DFT results

Crystal	Symmetry	System	Functional	ρ [g/cc]	Atomization energy per atom [eV per atom]	Density of states at the Fermi energy [per eV per atom]
Cr3Ir	Pm-3n	no spin	DFT (PBE)	11.55	4.99	1.52